Calculations on Co2TiGe (F-43m, No. 216) with r²SCAN yield a flat-surface solar absorptance of 45 %, a luminous transmittance in daylight (10 nm film) of 24 %, a plasmonic FOM (−Re ε/Im ε) at 633 nm of 0.00, a reflectivity at 633 nm of 52 %, an average interband ε2 from 800 to 2500 nm of 34.7 and a spectrally averaged (700–1350 nm) volume-normalised absorption of a small nanosphere in water of 3.4 μm² per μm³.
With r2SCAN+U, we obtain for Li2TiV2O6 (C2/m, No. 12) a V/N of 10.0 Å³/atom.
With r²SCAN, we obtain for Ti4ZnN2 (P63/mmc, No. 194) a ρ of 5.30 g cm⁻³, a cohesive energy of 5.51 eV atom⁻¹ and an electronic DOS g(EF) of 0.867 per eV per atom.
With Boltzmann equation in r2SCAN, with Cd's mass set to 200.6, we obtain for ordered Mg0.4Cd0.2Zn0.4S (I-4m2, No. 119) (temperature: 300, mass of: Cd, mass: 200.6) a relative coherence contribution to the lattice thermal conductivity at 300 K (BTE, r2SCAN, one element's mass changed) of 2.00 %, a four-phonon scattering fraction for heat-carrying modes at 300 K from the Boltzmann transport equation with r2SCAN and an altered atomic mass for one element of 13.0 %, a phonon mean free path at 50% cumulative lattice thermal conductivity at 300 K (BTE, r2SCAN, one element's mass changed) of 55.9 nm, a r2SCAN phonon thermal conductivity in the a direction at 300 K from Boltzmann transport theory with one element's mass artificially altered of 9.42 W/(m·K), a phonon thermal conductivity along the b axis at T = 300 K from r²SCAN Boltzmann transport calculations with the mass of one atomic species modified of 9.42 W/(m·K) and a κL along c at 300 K (r2SCAN BTE, mass of one atomic species changed) of 4.93 W/(m·K).